compound, symmetry, case, method, result, expt.
rhombohedral Ba₂La₂CoTe₂O₁₂, R-3, -, r²SCAN+U, calculated density 6.71 g/cm^3; energy above the convex hull of competing phases -6 meV/atom, -
monoclinic Mn₆FePtGe, Pm, -, r²SCAN, calculated density 8.61 g/cm^3; energy of cohesion 3.95 eV/atom; DOS at the Fermi level 0.489 per eV per atom, -
orthorhombic lithium metavanadate, Pnma, -, r²SCAN+rVV10, calculated density 2.67 g/cm^3; energy above the convex hull of competing phases 23 meV/atom; energy of cohesion 5.55 eV/atom, "LiVO3 (monoclinic, C2/c): density = 3.0005 g/cm³"
trigonal TiNb₂C₃, P-3m1, -, r²SCAN, calculated density 6.85 g/cm^3; energy above the convex hull of competing phases 10 meV/atom; energy of cohesion 7.50 eV/atom; DOS at the Fermi level 0.31 per eV per atom, -
fluorite-type manganese(II) fluoride, -, -, r²SCAN, calculated density 4.49 g/cm^3; energy above the convex hull of competing phases 34 meV/atom; energy of cohesion 4.52 eV/atom, "MnF2 (P42/mnm): cohesive energy = 294 kcal/mol, or 4.25 eV per atom (total bonding energy per mole of formula units); MnF2 (rutile, P42/mnm): density = 3.926 g/cm³ (293 K, bulk density)"
Cs3MnCl6, P21/c, -, GGA-PBE, calculated density 3.05 g/cm^3; energy above the convex hull of competing phases 36 meV/atom; energy of cohesion 3.10 eV/atom, -
P2Br3Cl4, R3, -, r²SCAN+D4, calculated density 2.56 g/cm^3; energy above the convex hull of competing phases 63 meV/atom, -
tetragonal Ca₃AuTl, I4mm, -, r²SCAN, calculated density 5.91 g/cm^3; energy above the convex hull of competing phases 75 meV/atom; energy of cohesion 2.91 eV/atom; DOS at the Fermi level 0.70 per eV per atom, -
Ca3Lu2P4, C2/m, -, r²SCAN+rVV10, calculated density 4.21 g/cm^3; energy above the convex hull of competing phases 151 meV/atom; energy of cohesion 4.73 eV/atom, -
CsZnFeTe3, Ama2, -, r²SCAN+rVV10, calculated density 5.21 g/cm^3; energy above the convex hull of competing phases 45 meV/atom; energy of cohesion 3.06 eV/atom, -
Re2FeB2, Immm, no spin, r²SCAN, calculated density 15.21 g/cm^3; energy of cohesion 6.60 eV/atom; DOS at the Fermi level 0.68 per eV per atom, -
LaSbCN2, P21/m, -, GGA-PBEsol, calculated density 5.46 g/cm^3; DOS at the Fermi level 0.05 per eV per atom, -
rhombohedral Gd₂Mg₈Bi₇, R-3m, -, r²SCAN+rVV10, calculated density 6.75 g/cm^3; energy above the convex hull of competing phases 10 meV/atom; energy of cohesion 2.89 eV/atom; DOS at the Fermi level 0.19 per eV per atom, -
Na2CrMoS4, P2/c, -, r²SCAN, calculated density 3.68 g/cm^3; energy of cohesion 4.02 eV/atom, -
rhombohedral GaVF₃, R3m, -, r²SCAN+U, calculated density 4.10 g/cm^3; energy above the convex hull of competing phases 180 meV/atom, -
cubic Cs₂AgAu, Fm-3m, -, r²SCAN, calculated density 5.76 g/cm^3; energy above the convex hull of competing phases 67 meV/atom; energy of cohesion 2.04 eV/atom, -